a-SiO2 (4.1 OH/nm²), reaction O-H* + MoO2Br2 → O-MoO2Br* + HBr at a full inhibitor layer of bis(dimethylamino)dimethylsilane (bound by SiMe2(NMe2)2 + H* → SiC4H12N* + C2H7N; 2.1 per nm²), less one molecule per cell,, A = 1.45 nm², P = 10 Pa by transition-state theory on r2SCAN+rVV10 (remark: not checked against measurements; a higher saddle may lie on the way; an unconfirmed saddle; one patch of a glass that a learned potential made; the reference layer relaxed to a lower form; the slab has a lower form; with estimated vibrations) → log10(net TOF / s⁻¹) at 250 °C, without competing reactions -0.2, log10(net TOF / s⁻¹) at 400 °C, without competing reactions -0.4, log10(net TOF / s⁻¹) at 550 °C, without competing reactions -0.5